DFT results

## antipolar o-Hf0.5Zr0.5O2 (100) film (Pbca, freestanding, 6 cation layers thick), indexed on a 10.0 × 5.2 × 5.1 Å cell, Hf and Zr in alternate planes, with 2 H2O taken up on each face per 27 Å² cell
LDA on r2SCAN+rVV10 geometries results
remark: not checked against measurements; sensitive to the arrangement of H
magnitude of the vacuum-level step across the film: 0.00 eV

## substitutional C at the Ni site 1.6 Å below the Ni/Si-terminated NiSi(010) surface, axes b < a < c, C relaxes off the site
r2SCAN+rVV10 on rescaled rev-vdW-DF2 geometries results
remark: the same calculation in rev-vdW-DF2 missed its lab check on pure metals
substitutional formation energy (C from CH4(g) − 2 H2(g), Ni to ferromagnetic solid Ni): 3.46 eV
segregation energy relative to the equivalent site 5.0 Å below the surface (negative if this site is favored): -1.26 eV

## diffusion of the Ni vacancy along the coincidence interface of NiAl(110) with Ta-terminated WC-type TaN(0001), matched at 13:20 surface cells, rotated by 16.1°, TaN strained by 1.5% and -0.6%
GGA-PBEsol results
remark: the same calculation in r2SCAN missed its lab check; an idealized interface; may depend on the cell's width
energy barrier to migration along [001]: 2.37 eV
energy barrier to migration along [1-10]: 2.37 eV
minimum migration barrier over directions, relative to the bulk value: -0.27 eV
migration barrier in the easiest direction minus the bulk's, plus the segregation energy: -0.71 eV

## beta-Ga2O3 (C2/m), In on Ga's site, octahedral Ga site, neutral, averaged over directions
HSE06 (partly with r2SCAN force constants) + T-matrix and Boltzmann transport results
remark: the same calculation in r2SCAN missed its lab check
300 K lattice thermal conductivity at a defect density of 1E17 cm-3: 16.2 W/m·K
κ_lat(300 K) at a defect concentration of 1×10¹⁸ cm⁻³: 16.2 W/m·K
300 K lattice thermal conductivity at a defect density of 1E19 cm-3: 16.1 W/m·K
κ_latt(300 K) at a defect concentration of 1×10²⁰ cm⁻³: 15.0 W/m·K
κ_lat(300 K) at a defect concentration of 1×10²¹ cm⁻³: 10.9 W/m·K

## gaseous Rh(MeCp), name: (methylcyclopentadienyl)rhodium
ωB97X-D3(BJ) results
Hirshfeld charge q(Rh): 0.23 e
net Hirshfeld charge on the C₅H₄Me ligand: -0.23 e
Hirshfeld spin population on the Rh atom: 1.58
Hirshfeld spin on the C₅H₄Me ligand: 0.42

## gas-phase reaction Nb(NtBu)(NEt2)3 + HF → Nb(NtBu)F(NEt2)2 + HNEt2
r2SCAN-D4//PBE0-D3(BJ) results
remark: not checked against measurements
heat of reaction at 298 K (ΔH, negative if exothermic): -105.2 kJ mol⁻¹

## indium gallium oxide (amorphous, 3 In per 1 Ga), O atom (bonded to 3 In and 1 Ga; to 3 In without the defect; 3.20 Å from the defect) at an O vacancy (charge 0; the missing O was bonded to 3 In and 1 Ga; nearest metals Ga at 1.5 Å, In at 1.8 Å, In at 2.4 Å, In at 3.3 Å and Ga at 3.3 Å)
r²SCAN results
remark: such values missed their lab check; a learned potential made the glass
¹⁷O C_Q: -2.35 MHz
η (EFG): 0.70

## H2O adsorbed on Ir(111)-(2×2)-O with 0.25 ML O in fcc hollows, coverage 0.98 per nm², intact
vdW-DF2 results
shortest O_ads–Ir_surf bond distance: 2.42 Å

## bcc W(110) / 4 atomic planes of bcc Ta(110) / hcp Ru(0001) junction, listed from the bottom up, matched at 5:5:6 surface cells, strained by up to 2.7%, each crystal's close-packed rows turned from the last one's by 0° then 19°
r²SCAN results
remark: an idealized interface
lower tungsten net Bader charge per unit area: -3.1 e/nm²
σ_Bader(Ta): 8.1 e/nm²
Bader charge transfer per unit area, top Ru (positive when this Ru donates electrons): -4.9 e/nm²

## amorphous In-Ga-Zn oxide (In:Ga:Zn = 1:2:1), Ga atom (bonded to 5 O at 1.89 to 2.12 Å), defect-free, quenched sample 1
r²SCAN results
remark: such values missed their lab check; a learned potential made the glass
nuclear quadrupole coupling constant C_Q of ⁷¹Ga: -17.9 MHz
η (EFG): 0.41

## free-standing brookite TiO2 nanosheet with (100) faces and 6 cation layers, indexed on a 9.2 × 5.4 × 5.1 Å cell, with 1 NH3 taken up on each face per 28 Å² cell
PBEsol on r2SCAN+rVV10 geometries results
remark: not checked against measurements
surface energy σ (mean of both faces, relative to the crystal and free NH3 at 0 K): 0.23 J m⁻²
ΔE_ads per NH3 vs. the bare slab (exothermic if negative): -1.352 eV

## amorphous Si3N4 with surface densities of 4.3 NH2 and 4.3 NH per nm², reaction Mo(CO)6 → Mo(CO)5* + CO at a full inhibitor layer of 1,2,4-triazole (bound by triazole + NH2* → C2H2N3* + NH3; 3.4 per nm²), 1.16 nm² cell
optB88-vdW//r2SCAN+rVV10 results
remark: not checked against measurements; its edge-sharing tetrahedra may be unusually reactive; one patch of a glass that a learned potential made; the slab has a lower form
TS energy relative to separated reactants: 0.94 eV
activation energy from the adsorbed state: 1.74 eV
ΔE_TS = E_TS(with inhibitor) − E_TS(without inhibitor), best site on each surface: 0.51 eV
reaction energy with the products still adsorbed, referenced to the separated reactants: 0.70 eV
ΔE_rxn (separated reactants → separated products): 0.88 eV